Within r2SCAN+rVV10, C18H18N8Pd [#2] is found to have an E(VB) − E(VB−1) of 0.22 eV.